Q: What does the study of doping limits (r2SCAN+rVV10, against HSE06's band edges) give for InGaTe2 [#160]?
A: The p-type Fermi-level pinning energy above the valence-band maximum is -0.84 eV and the n-type doping limit below the CBM is -0.27 eV.

Task: estimate the the study of doping limits (r2SCAN, against HSE06's band edges) result for LiP3H2 [Cc].
Answer: p-type Fermi-level pinning energy above the valence-band maximum 0.72 eV, n-type doping limit below the CBM 0.60 eV and lower of the n-type and p-type doping limits 0.60 eV

Q: What does the study of doping limits (r2SCAN, against HSE06's band edges) give for MoFeGe [#216]?
A: The p-type Fermi-level pinning energy above the valence-band maximum is 0.33 eV and the n-type doping limit below the CBM is -0.62 eV.

Task: estimate the the study of doping limits (r2SCAN+rVV10, against HSE06's band edges) result for NaMg2GaTe4 [#121].
Answer: p-type Fermi-level pinning energy above the valence-band maximum 0.84 eV, n-type doping limit below the CBM 0.94 eV and lower of the n-type and p-type doping limits 0.84 eV

Task: estimate the the study of doping limits (r2SCAN, against HSE06's band edges) result for ScZnPO [R-3m].
Answer: p-type Fermi-level pinning energy above the valence-band maximum -0.29 eV and n-type doping limit below the CBM 0.64 eV

Task: estimate the the study of doping limits (r2SCAN, against HSE06's band edges) result for GeSi3 [#166].
Answer: p-type Fermi-level pinning energy above the valence-band maximum -1.52 eV and n-type doping limit below the CBM -1.14 eV

Q: What does the study of doping limits (r2SCAN+rVV10, against HSE06's band edges) give for LaYSe2F2 [R-3m]?
A: The p-type Fermi-level pinning energy above the valence-band maximum is 0.46 eV.

Q: What does the study of doping limits (r2SCAN+rVV10, against HSE06's band edges) give for GaAl3Sb4 [#31]?
A: The p-type Fermi-level pinning energy above the valence-band maximum is -0.74 eV and the n-type doping limit below the CBM is -0.08 eV.

Q: What does the study of doping limits (r2SCAN, against HSE06's band edges) give for Li2CdGeO4 [#31]?
A: The p-type Fermi-level pinning energy above the valence-band maximum is 1.48 eV and the n-type doping limit below the CBM is 0.05 eV.

Task: estimate the the study of doping limits (r2SCAN, against HSE06's band edges) result for CuGaAl2S5 [#5].
Answer: p-type Fermi-level pinning energy above the valence-band maximum 0.73 eV, n-type doping limit below the CBM 1.16 eV and lower of the n-type and p-type doping limits 0.73 eV

Q: What does the study of doping limits (r2SCAN+rVV10, against HSE06's band edges) give for tetragonal barium peroxide [#139]?
A: The p-type Fermi-level pinning energy above the valence-band maximum is 0.10 eV.

Task: estimate the the study of doping limits (r2SCAN+rVV10, against HSE06's band edges) result for InAl2Sb3 [Cmc21].
Answer: p-type Fermi-level pinning energy above the valence-band maximum -0.69 eV and n-type doping limit below the CBM -0.09 eV

Task: estimate the the study of doping limits (r2SCAN, against HSE06's band edges) result for Cs2Ga2Te3S [C2/c].
Answer: p-type Fermi-level pinning energy above the valence-band maximum -0.28 eV, n-type doping limit below the CBM 0.12 eV and larger of the doping-limit offsets E_C − E_lim(n) and E_lim(p) − E_V 0.12 eV

Q: What does the study of doping limits (r2SCAN+rVV10, against HSE06's band edges) give for SrPrInS4 [#62]?
A: The p-type Fermi-level pinning energy above the valence-band maximum is 1.34 eV, the n-type doping limit below the CBM is 0.64 eV and the lower of the n-type and p-type doping limits is 0.64 eV.

Task: estimate the the study of doping limits (r2SCAN, against HSE06's band edges) result for Ga2SeO6 [#136].
Answer: p-type Fermi-level pinning energy above the valence-band maximum 0.56 eV, n-type doping limit below the CBM -0.28 eV and lower of the n-type and p-type doping limits -0.28 eV

Task: estimate the the study of doping limits (r2SCAN, against HSE06's band edges) result for RhTaO4 [P2].
Answer: p-type Fermi-level pinning energy above the valence-band maximum 1.11 eV, n-type doping limit below the CBM 1.40 eV and lower of the n-type and p-type doping limits 1.11 eV

Q: What does the study of doping limits (r2SCAN, against HSE06's band edges) give for CaWN2 [#194]?
A: The p-type Fermi-level pinning energy above the valence-band maximum is -2.66 eV and the n-type doping limit below the CBM is 0.84 eV.

Q: What does the study of doping limits (r2SCAN, against HSE06's band edges) give for BaSrTa2O7 [Immm]?
A: The p-type Fermi-level pinning energy above the valence-band maximum is 1.18 eV and the n-type doping limit below the CBM is -1.07 eV.

Q: What does the study of doping limits (r2SCAN, against HSE06's band edges) give for ScInO3 [Ibca]?
A: The p-type Fermi-level pinning energy above the valence-band maximum is 0.89 eV and the n-type doping limit below the CBM is -0.20 eV.

Q: What does the study of doping limits (r2SCAN+rVV10, against HSE06's band edges) give for BaSnN2 [#19]?
A: The p-type Fermi-level pinning energy above the valence-band maximum is 0.54 eV and the n-type doping limit below the CBM is 0.30 eV.

Task: estimate the the study of doping limits (r2SCAN+rVV10, against HSE06's band edges) result for CsAgTe [#2].
Answer: p-type Fermi-level pinning energy above the valence-band maximum 0.23 eV, n-type doping limit below the CBM 0.88 eV and lower of the n-type and p-type doping limits 0.23 eV

Task: estimate the the study of doping limits (r2SCAN+rVV10, against HSE06's band edges) result for Cd2Al6Te11 [#4].
Answer: p-type Fermi-level pinning energy above the valence-band maximum 0.87 eV, n-type doping limit below the CBM 1.03 eV and lower of the n-type and p-type doping limits 0.87 eV

Task: estimate the the study of doping limits (r2SCAN+rVV10, against HSE06's band edges) result for CaIn2Se4 [R-3m].
Answer: p-type Fermi-level pinning energy above the valence-band maximum 0.96 eV and n-type doping limit below the CBM -1.11 eV

Task: estimate the the study of doping limits (r2SCAN+rVV10, against HSE06's band edges) result for β-indium monoselenide [#194].
Answer: p-type Fermi-level pinning energy above the valence-band maximum -0.22 eV and n-type doping limit below the CBM -0.84 eV